DFT results

Formula; Case; Method; Remark; Result
a-SiCN:H with 21 at.% H (modeled as Si46N32C26H28); reaction Si-H + NH3 → Si-NH2 + H2 of one molecule with one Si-H bond, at one 1.47 Å bond picked as typical, with the attacked Si bonded to 1 H, 2 N and 1 C, and the leaving H to 1 Si, at the transition state; r2SCAN+rVV10; "the glass is a bond-switching model; other bonds change too; the highest of 2 saddles"; "imaginary wavenumber ν̃‡ with the spectator glass atoms fixed 92 cm-1; interatomic distance from the attacked Si center to the leaving-group H 1.51 Å; r(Si_attacked–N_molecule) 1.89 Å; N–H distance (N from the molecule, H the transferred atom) 1.89 Å; separation between the leaving and transferred hydrogen atoms 1.54 Å"
glassy phosphosilicate network of composition Si32P4O74 with 0.125 P atoms per Si; reaction Si-O + HF → Si-F + H-O of one molecule with one Si-O bond, transition state for attack on a representative 1.62 Å Si–O bond, attacked Si coordinated by 4 O, leaving O by 2 Si at 148° to that bond; r2SCAN+rVV10; the glass is a bond-switching model; "imaginary wavenumber ν̃‡ with the spectator glass atoms fixed 259 cm-1; interatomic distance from the attacked Si center to the leaving-group O 1.82 Å; r(Si_attacked–F_molecule) 1.91 Å; F–H distance (F from the molecule, H the transferred atom) 1.30 Å; O···H distance (leaving atom to transferred atom) 1.09 Å"
organosilicate glass (SiCOH) with one methyl group to three Si (modelled as Si30C10O55H30); reaction Si-O + HF → Si-F + H-O of one molecule with one Si-O bond, at one 1.63 Å bond picked for a low product, with the attacked Si bonded to 3 O and 1 C, and the leaving O to 2 Si at an angle of 151° to the bond, at the transition state; r2SCAN+rVV10; the glass is a bond-switching model; "imaginary wavenumber ν̃‡ with the spectator glass atoms fixed 324 cm-1; interatomic distance from the attacked Si center to the leaving-group O 1.81 Å; r(Si_attacked–F_molecule) 1.98 Å; F–H distance (F from the molecule, H the transferred atom) 1.27 Å; O···H distance (leaving atom to transferred atom) 1.11 Å"
porous OSG (SiCOH) network of composition Si27C18O45H54 with three Si atoms for every two methyl groups; reaction Si-CH3 + NH3 → Si-NH2 + CH4 of one molecule with one Si-CH3 bond, TS geometry, one site chosen for a low TS energy (before reaction: bond length 1.84 Å, Si under attack bound to 3 O and 1 C, departing C bound to 3 H and 1 Si at 109°, 112° and 112° from the bond); r2SCAN+rVV10; the glass is a bond-switching model; "imaginary wavenumber ν̃‡ with the spectator glass atoms fixed 1212 cm-1; interatomic distance from the attacked Si center to the leaving-group C 2.35 Å; r(Si_attacked–N_molecule) 1.83 Å; N–H distance (N from the molecule, H the transferred atom) 1.19 Å; C···H distance (leaving atom to transferred atom) 1.53 Å"
Si2N2O in non-crystalline form; reaction Si-O + H2O → Si-OH + H-O of one molecule with one Si-O bond, activated complex for one scissile bond of 1.63 Å, chosen for a low-energy TS, Si under attack linked to 3 O and 1 N, leaving-group O linked to 2 Si at 120° to that bond; r2SCAN+rVV10; "a learned potential made the glass; the attacked bond doesn't fully break"; "imaginary wavenumber ν̃‡ with the spectator glass atoms fixed 990 cm-1; interatomic distance from the attacked Si center to the leaving-group O 1.83 Å; r(Si_attacked–O_molecule) 1.79 Å; O–H distance (O from the molecule, H the transferred atom) 1.17 Å; O···H distance (leaving atom to transferred atom) 1.26 Å"
hydrogenated amorphous SiC with 42 atomic percent hydrogen (simulated as Si40C44H60); reaction Si-Si + H2 → Si-H + H-Si of one molecule with one Si-Si bond, at one 2.4 Å bond picked for a low transition state, with the attacked Si bonded to 3 C and 1 Si, and the leaving Si to 3 C and 1 Si at angles of 96°, 101° and 118° to the bond, at the transition state; r2SCAN+rVV10; "the glass is a bond-switching model; other bonds change too; the highest of 2 saddles"; "imaginary wavenumber ν̃‡ with the spectator glass atoms fixed 1004 cm-1; distance d between the Si at the site of attack and the leaving Si 2.79 Å; interatomic distance from the attacked Si center to the attacking H of the reacting molecule 1.77 Å; distance d(H–H) between the molecule's attacking atom and the atom being transferred 1.22 Å; Si···H distance (leaving atom to transferred atom) 2.30 Å"
Si40O40N18C10H14 model of amorphous SiOCN with 11 at.% hydrogen; reaction Si-O + H2 → Si-H + H-O of one molecule with one Si-O bond, at one 1.68 Å bond picked for a low transition state, with the attacked Si bonded to 2 O, 1 N and 1 C, and the leaving O to 2 Si at an angle of 153° to the bond, at the transition state; r2SCAN+rVV10; the glass is a bond-switching model; "imaginary wavenumber ν̃‡ with the spectator glass atoms fixed 998 cm-1; interatomic distance from the attacked Si center to the leaving-group O 2.00 Å; interatomic distance from the attacked Si center to the attacking H of the reacting molecule 1.70 Å; distance d(H–H) between the molecule's attacking atom and the atom being transferred 1.04 Å; O···H distance (leaving atom to transferred atom) 1.20 Å"
a-SiCN:H with 39 at.% H (modeled as Si36N22C28H54); reaction Si-CH3 + H2 → Si-H + CH4 of one molecule with one Si-CH3 bond, TS at a single typical site (before reaction: bond length 1.87 Å, Si under attack with 2 N and 2 C neighbors, departing C with 3 H and 1 Si at 107°, 111° and 115° to the bond); r2SCAN+rVV10; "the glass is a bond-switching model; other bonds change too"; "imaginary wavenumber ν̃‡ with the spectator glass atoms fixed 1376 cm-1; interatomic distance from the attacked Si center to the leaving-group C 2.25 Å; interatomic distance from the attacked Si center to the attacking H of the reacting molecule 1.71 Å; distance d(H–H) between the molecule's attacking atom and the atom being transferred 1.04 Å; C···H distance (leaving atom to transferred atom) 1.44 Å"
amorphous SiO_x network with stoichiometry x = 1.5 (represented by Si44O66); reaction Si-Si + HF → Si-F + H-Si of one molecule with one Si-Si bond, at one 2.32 Å bond picked as typical, with the attacked Si bonded to 3 O and 1 Si, and the leaving Si to 2 O and 2 Si at angles of 97°, 109° and 130° to the bond, at the transition state; r2SCAN+rVV10; "the glass is a bond-switching model; other bonds change too; the highest of 2 saddles; leaves out any barrier to the bond's final parting; a higher saddle may lie on the way"; "imaginary wavenumber ν̃‡ with the spectator glass atoms fixed 534 cm-1; distance d between the Si at the site of attack and the leaving Si 2.29 Å; r(Si_attacked–F_molecule) 2.88 Å; F–H distance (F from the molecule, H the transferred atom) 1.43 Å; Si···H distance (leaving atom to transferred atom) 1.67 Å"
Al2SiO5 in non-crystalline form; reaction Si-O + H2O → Si-OH + H-O of one molecule with one Si-O bond, transition state for attack on a representative 1.61 Å Si–O bond, attacked Si coordinated by 4 O, leaving O by 2 Si at 144° to that bond; r2SCAN+rVV10; "a learned potential made the glass; other bonds change too; the highest of 2 saddles; a higher saddle may lie on the way"; "imaginary wavenumber ν̃‡ with the spectator glass atoms fixed 674 cm-1; interatomic distance from the attacked Si center to the leaving-group O 1.83 Å; r(Si_attacked–O_molecule) 1.79 Å; O–H distance (O from the molecule, H the transferred atom) 1.19 Å; O···H distance (leaving atom to transferred atom) 1.21 Å"
amorphous Nb2O5; reaction Nb-O + H2O → Nb-OH + H-O of one molecule with one Nb-O bond, at one 2.05 Å bond picked as typical, with the attacked Nb bonded to 7 O, and the leaving O to 2 Nb at an angle of 110° to the bond, at the transition state; r2SCAN+rVV10; "a learned potential made the glass; other bonds change too; the attacked bond doesn't fully break"; "imaginary wavenumber ν̃‡ with the spectator glass atoms fixed 985 cm-1; interatomic distance from the attacked Nb center to the leaving-group O 2.09 Å; r(Nb_attacked–O_molecule) 2.41 Å; O–H distance (O from the molecule, H the transferred atom) 1.23 Å; O···H distance (leaving atom to transferred atom) 1.22 Å"
borosilicate glass with an atomic ratio B:Si = 4:15 (modeled as Si30B8O72); reaction B-O + NH3 → B-NH2 + H-O of one molecule with one B-O bond, at one 1.36 Å bond picked for a low transition state, with the attacked B bonded to 3 O, and the leaving O to 1 B and 1 Si at an angle of 141° to the bond, at the transition state; r2SCAN+rVV10; the glass is a bond-switching model; "imaginary wavenumber ν̃‡ with the spectator glass atoms fixed 594 cm-1; interatomic distance from the attacked B center to the leaving-group O 2.13 Å; r(B_attacked–N_molecule) 1.53 Å; N–H distance (N from the molecule, H the transferred atom) 1.15 Å; O···H distance (leaving atom to transferred atom) 1.37 Å"